Calculated properties

ωB97M-V/SMD//B3LYP-D4 with no outer waters run on [Ru(C2H6NO)(C2H7NO)(H2O)2]²⁺ in aqueous solution, octahedral, doublet, ligand bound by 1 alcohol O, 1 alcohol OH and 2 amine N, protonated at coordinated alcohol O; ligand, in any protonation state: ethanolamine finished: WBI(Ru–O_alcohol) = 0.80, lowest Wiberg bond order from Ru to the ligand's amine N = 0.47, maximum Ru–N_amine Wiberg bond order to the ligand = 0.48, Wiberg index for Ru bonding to the coordinated alcohol OH of the ligand = 0.26, min. Ru–O(aqua) Wiberg bond order (WBO) = 0.26, WBI_max(Ru–OH₂) = 0.28